{"compound": "BaMnCoP2", "space_group": "P4/nmm", "method": "r2SCAN meta-GGA", "E_f [eV per atom]": -0.94}